First-principles data

FeCoGe4 in P4/nbm
functional: r2SCAN
μ_0M (r2SCAN): 0.00 T